Simulation summary

Calculations on the gas-phase dissociative ionization e⁻ + BCl2(dmp) → BCl(dmp) + Cl⁺ + 2 e⁻ (dmp: 3-dimethylaminopropyl) with PBE0-D3(BJ)//ωB97X-D3(BJ) (remark: not checked against measurements) yield a minimum energy thermochemically required for the reaction at 0 K of 17.93 eV.
Calculations on the Na<sub>i</sub> defect in tungstenite (tungsten disulphide) (No. 194) with r2SCAN+rVV10 with HSE06 band edges + a hydrogenic model with r2SCAN's band mass (remark: a lower state may be missing) yield a (+/0) level relative to the valence band maximum of 1.50 eV and a (+/0) level's depth below the conduction band minimum of 0.08 eV.
With transition-state theory on r2SCAN+rVV10, we obtain for the reaction Ru(cymene)(chd) → C16H21Ru* + H* (by C-H scission; Ru(cymene)(chd) = (1,3-cyclohexadiene)(p-cymene)ruthenium) at a full inhibitor layer of aniline (bound by aniline → C6H6N* + ½ H2; 1.9 per nm²), less one molecule per cell, on clean Ru(0001) surface (1.57 nm² supercell, gas pressure 10 Pa) (remark: not checked against measurements; a higher saddle may lie on the way; assumes that the H is carried off; crowded by its periodic images; with estimated vibrations) a log10 of net reaction events per site per second at 150 °C, disregarding competing reactions of 4.2, a log10 of net reaction events per site per second at 250 °C, disregarding competing reactions of 4.1 and a log10 of net reaction events per site per second at 350 °C, disregarding competing reactions of 4.1.
Calculations on Pd on Si's site in 4H-SiC (P63mc) (on the hexagonal site of Si, net spin 0 μB at charge +2 and 1 μB at charge +1) with DD-r2SCAN (remark: such values missed their lab check) yield an emission linewidth at 0 K for electron capture by the +2 charge state of 0.35 eV.
With ωB97M-V/SMD//B3LYP-D4, we obtain for the H<sub>3</sub>PO<sub>4</sub>-promoted aqueous-phase hydrolysis of the Si-Ge linkage in the SiH<sub>2</sub>(GeH<sub>3</sub>)-GeH<sub>3</sub> cluster representing SiGe (microsolvated by 3 additional H2O, c(etchant) = 1 mol/L, direct path without an adduct) (remark: this method missed its lab check; a structure keeps a stray imaginary mode) a ΔG of the intermediate vs. separated reactants (bond broken, new group bound to the center, 25 °C) of 128.0 kJ mol⁻¹.
With r²SCAN, we obtain for a Ga atom (bonded to 5 O at 1.86 to 2.29 Å) in amorphous InGaZnO4 (cooled at 3 K/ps) (defect-free, quenched sample 1) (remark: such values missed their lab check; a learned potential made the glass) a ⁷¹Ga quadrupolar coupling constant C_Q of 13.6 MHz and an EFG asymmetry parameter η of 0.74.
With LC-ωPBE-D3(BJ)/SMD//B3LYP-D4, we obtain for Si nitride Si-N bond cleavage by H<sub>2</sub>F<sub>3</sub>⁻ (Si(OH)<sub>3</sub>-NH<sub>2</sub> cluster, aqueous phase) (microsolvated by 3 extra waters, 1 mol/L etchant, associative route) (remark: this method missed its lab check) a relative Gibbs energy of the pre-reactive complex (25 °C, separated reactants as zero) of -3.3 kJ mol⁻¹, a G(TS1) − G(separated reactants) for Si–F bond formation with H transfer at 25 °C of 20.6 kJ mol⁻¹, a G<sub>rel</sub> of the intermediate (adduct, 25 °C, separated reactants as reference) of -38.3 kJ mol⁻¹, a free energy of the second transition state (Si–N bond breaking) relative to the isolated reactants at 25 °C of -17.4 kJ mol⁻¹ and a G<sub>rel</sub> of the product complex (25 °C, reference: infinitely separated reactants) of -67.9 kJ mol⁻¹.
Calculations on N on O's site in a stack of amorphous HfO2 and amorphous SiO2 between TiN(001) electrodes with 1.7 more O per nm² (2.0 Å from the electrode's outermost atomic layer at interface 1 with the amorphous HfO<sub>2</sub>, bonded to 2 Hf plus 1 Ti, 8.6×10¹³ cm⁻²) with r²SCAN (remark: one site in one model; not checked against measurements) yield a formation energy with E<sub>F</sub> at the electrode Fermi level, relative to N<sub>2</sub> and O<sub>2</sub> molecules of 3.37 eV.
With HSE06+rVV10 on r2SCAN+rVV10 geometries, we obtain for single Li atom on freestanding monolayer h-BN with one N vacancy (remark: not checked against measurements) a top-to-bottom penetration barrier (E<sub>b</sub>) from the as-landed adsorbed state of 3.06 eV and a through-sheet diffusion barrier from below, starting at the landing site of 3.06 eV.
Calculations on an excess Fe atom in non-crystalline SiO<sub>2</sub> (charge state +1, averaged over cells) with r²SCAN (remark: this method missed its lab check; a learned potential made the glass) yield a migration energy barrier to a distance of 10 Å, referenced to the lowest site of 0.64 eV.
Calculations on an O atom (bonded to 2 In and 2 Zn; 2.78 Å from the defect) at an O vacancy holding two H (charge +2; as one H on metal and a hydroxyl; the missing O was bonded to 2 In and 2 Zn; nearest metals Zn at 1.9 Å, In at 2.0 Å, In at 2.3 Å, Zn at 3.0 Å and Zn at 3.5 Å) in In-Zn-O in the amorphous phase (In:Zn at. ratio 1:2) with HSE06 on r2SCAN geometries (remark: such values missed their lab check; a learned potential made the glass; the sign means little, as η is near 1) yield a ¹⁷O QCC (C_Q) of 1.76 MHz.
Calculations on gaseous TeBr3⁻ (singlet, anion of: tellurium tribromide) with ωB97X-D3(BJ) yield a harmonic vibrational frequency of mode 1 of 6 (ascending order) of 59 1/cm, a harmonic vibrational frequency of mode 2 of 6 (ascending order) of 80 1/cm, a harmonic vibrational frequency of mode 3 of 6 (ascending order) of 86 1/cm, a harmonic vibrational frequency of mode 4 of 6 (ascending order) of 166 1/cm, a harmonic vibrational frequency of mode 5 of 6 (ascending order) of 176 1/cm and a harmonic vibrational frequency of mode 6 of 6 (ascending order) of 266 1/cm.